Simulation summary

crystal & space group & functional & computed least direct gap [eV] \\
\hline
LiSiON & Pna2$_1$, No. 33 & HSE06 & 6.13 \\